Calculated properties

Ru(tmm)(CO)3 adsorbed on Al/Ru-terminated RuAl(110), tmm: trimethylenemethane
functional: detailed balance with unit sticking on optB88-vdW//rev-vdW-DF2
remark: the same calculation in rev-vdW-DF2 missed its lab check on binding energies; a pose with a barely broken bond is lower; some starts fell apart, so it may be short-lived
log10 of the rate constant for desorption in s⁻¹ at 200 °C: -11.7
log10 of the rate constant for desorption in s⁻¹ at 300 °C: -6.3
log10 of the rate constant for desorption in s⁻¹ at 400 °C: -2.6

Hf(CH3O)(MeCp)2(CH3) adsorbed on Si-terminated HfSi(210) (axes b < c < a)
functional: detailed balance with unit sticking on optB88-vdW//rev-vdW-DF2
remark: the same calculation in rev-vdW-DF2 missed its lab check on binding energies
log10 of the rate constant for desorption in s⁻¹ at 200 °C: 0.4
log10 of the rate constant for desorption in s⁻¹ at 300 °C: 4.1
log10 of the rate constant for desorption in s⁻¹ at 400 °C: 6.6

AlI3 adsorbed on Al/Cu-terminated η2-CuAl(001) (axes b < c < a)
functional: detailed balance with unit sticking on RPBE//rev-vdW-DF2
remark: the same calculation in rev-vdW-DF2 missed its lab check on binding energies
log10 of the rate constant for desorption in s⁻¹ at 200 °C: 2.6
log10 of the rate constant for desorption in s⁻¹ at 300 °C: 5.0
log10 of the rate constant for desorption in s⁻¹ at 400 °C: 6.8

NH3(ads) on NiAl(100) with Al termination
functional: detailed balance with unit sticking on RPBE//rev-vdW-DF2
remark: the same calculation in rev-vdW-DF2 missed its lab check on binding energies
log10 of the rate constant for desorption in s⁻¹ at 200 °C: 6.5
log10 of the rate constant for desorption in s⁻¹ at 300 °C: 8.0
log10 of the rate constant for desorption in s⁻¹ at 400 °C: 9.0

1,5-cyclooctadiene adsorbed on Ir(100), cod: 1,5-cyclooctadiene
functional: detailed balance with unit sticking on optB88-vdW//rev-vdW-DF2
remark: the same calculation in rev-vdW-DF2 missed its lab check on binding energies
log10 of the rate constant for desorption in s⁻¹ at 200 °C: -10.1
log10 of the rate constant for desorption in s⁻¹ at 300 °C: -5.0
log10 of the rate constant for desorption in s⁻¹ at 400 °C: -1.5

Al(CH3CH(CH2)CH3)2(EtCp) adsorbed on Al-terminated Ni2Al3(10-11)
functional: detailed balance with unit sticking on optB88-vdW//rev-vdW-DF2
remark: the same calculation in rev-vdW-DF2 missed its lab check on binding energies; an adsorbate's ring lies on the surface, and has nearly left its metal
log10 of the rate constant for desorption in s⁻¹ at 200 °C: -4.5
log10 of the rate constant for desorption in s⁻¹ at 300 °C: -0.2
log10 of the rate constant for desorption in s⁻¹ at 400 °C: 2.7

adsorbed O2 on Rh(100)
functional: detailed balance with unit sticking on RPBE//rev-vdW-DF2
remark: the same calculation in rev-vdW-DF2 missed its lab check on binding energies
log10 of the rate constant for desorption in s⁻¹ at 200 °C: 3.4
log10 of the rate constant for desorption in s⁻¹ at 300 °C: 5.7
log10 of the rate constant for desorption in s⁻¹ at 400 °C: 7.2

MoOBr3(ads) on Mo5Si3(110) with Si termination
functional: detailed balance with unit sticking on r²SCAN+rVV10//rev-vdW-DF2
remark: the same calculation in rev-vdW-DF2 missed its lab check on binding energies
log10 of the rate constant for desorption in s⁻¹ at 200 °C: -20.0
log10 of the rate constant for desorption in s⁻¹ at 300 °C: -13.1
log10 of the rate constant for desorption in s⁻¹ at 400 °C: -8.3

AlH2(iPr-amd) adsorbed on Cu(111), iPr-amd: N,N'-diisopropylacetamidinate
functional: detailed balance with unit sticking on optB88-vdW//rev-vdW-DF2
remark: the same calculation in rev-vdW-DF2 missed its lab check on binding energies; some starts fell apart, so it may be short-lived
log10 of the rate constant for desorption in s⁻¹ at 200 °C: -0.8
log10 of the rate constant for desorption in s⁻¹ at 300 °C: 2.3

AlHCl2 adsorbed on θ-CuAl2(101) (Al/Cu-terminated)
functional: detailed balance with unit sticking on rev-vdW-DF2
remark: this method missed its lab check on binding energies
log10 of the rate constant for desorption in s⁻¹ at 200 °C: 2.4
log10 of the rate constant for desorption in s⁻¹ at 300 °C: 4.8
log10 of the rate constant for desorption in s⁻¹ at 400 °C: 6.5

C2H4/D0_23-ZrAl3(110) (Al-terminated)
functional: detailed balance with unit sticking on RPBE//rev-vdW-DF2
remark: the same calculation in rev-vdW-DF2 missed its lab check on binding energies
log10 of the rate constant for desorption in s⁻¹ at 200 °C: 11.2
log10 of the rate constant for desorption in s⁻¹ at 300 °C: 12.1
log10 of the rate constant for desorption in s⁻¹ at 400 °C: 12.8

adsorbed CF2O on Pt(111)
functional: detailed balance with unit sticking on rev-vdW-DF2
remark: this method missed its lab check on binding energies
log10 of the rate constant for desorption in s⁻¹ at 200 °C: 13.2
log10 of the rate constant for desorption in s⁻¹ at 300 °C: 13.4
log10 of the rate constant for desorption in s⁻¹ at 400 °C: 13.5

Al(C2H5)2I/Al3Sc(111) with mixed Al/Sc termination
functional: detailed balance with unit sticking on optB88-vdW//rev-vdW-DF2
remark: the same calculation in rev-vdW-DF2 missed its lab check on binding energies; an adsorbate has partly split; some starts fell apart, so it may be short-lived
log10 of the rate constant for desorption in s⁻¹ at 300 °C: 0.3
log10 of the rate constant for desorption in s⁻¹ at 400 °C: 2.8

adsorbed CH3Br on ZrSi2(021) (axes c < a < b) with Si termination
functional: detailed balance with unit sticking on r²SCAN+rVV10//rev-vdW-DF2
remark: the same calculation in rev-vdW-DF2 missed its lab check on binding energies
log10 of the rate constant for desorption in s⁻¹ at 200 °C: 9.6
log10 of the rate constant for desorption in s⁻¹ at 300 °C: 10.5
log10 of the rate constant for desorption in s⁻¹ at 400 °C: 11.1

cyclic surface species cyclo[C(CH2)CHCHCHCH] on the mixed hafnium/nitrogen-terminated HfN(100) face
functional: detailed balance with unit sticking on optB88-vdW//rev-vdW-DF2
remark: the same calculation in rev-vdW-DF2 missed its lab check on binding energies
log10 of the rate constant for desorption in s⁻¹ at 200 °C: -18.8
log10 of the rate constant for desorption in s⁻¹ at 300 °C: -12.5
log10 of the rate constant for desorption in s⁻¹ at 400 °C: -8.1

CH2CCHC(CH2)OH* on NiSi(010) (Ni/Si termination, cell with b < a < c)
functional: detailed balance with unit sticking on RPBE//rev-vdW-DF2
remark: the same calculation in rev-vdW-DF2 missed its lab check on binding energies
log10 of the rate constant for desorption in s⁻¹ at 200 °C: -1.5
log10 of the rate constant for desorption in s⁻¹ at 300 °C: 2.2
log10 of the rate constant for desorption in s⁻¹ at 400 °C: 4.8